Calculated properties

When Er3Fe4Ge4 in Immm is calculated with r2SCAN, the ρλ along the worst axis is 47.3 ×10⁻¹⁶ Ω m².
When Cu2MnV3(PO4)6 in P1 is calculated with HSE06, the theoretical direct band gap is 0.08 eV.
We ran r2SCAN on BaSr3Au3 in Cmcm and found that its density of states at the Fermi level with spin-orbit coupling is 0.69 per eV per atom.
We ran r2SCAN on EuNiIn2 in Cmcm and found that its Im ε_inter at ħω = 3 eV is 15 and its Im ε_inter at ħω = 5 eV is 6.8.
We ran r2SCAN+rVV10 on Rb6OsP4 in P6_3mc and found that its Rb 4p electron count per atom (filled states) is 6.0, its Rb 4p-band center vs. VBM (occupied states) is -12.50 eV, its Os 5d electron count per atom (filled states) is 6.8, its Os 5d-band center vs. VBM (occupied states) is -3.85 eV, its P 3p electron count per atom (filled states) is 4.2 and its P 3p-band center vs. VBM (occupied states) is -2.17 eV.
When RbSi3BO8 in C2 is calculated with r2SCAN, the mean Bader basin volume V_Bader of Rb is 25.6 Å³, the mean Bader basin volume V_Bader of Si is 2.7 Å³, the mean Bader basin volume V_Bader of B is 1.1 Å³ and the mean Bader basin volume V_Bader of O is 16.5 Å³.
When Tl3La2HoS6 in C2/m is calculated with r2SCAN+rVV10, the valence-band separation Ev1 − Ev2 is 1.04 eV.
When Sc2Br2Cl in C2/m is calculated with r2SCAN+rVV10, the effective electron mass in the b direction is 1.6 m_0, the conduction-band effective mass at 15° from the c axis is 3.7 m_0 and the effective mass of electrons at an angle of 15° to the normal of the (100) plane is 5.3 m_0.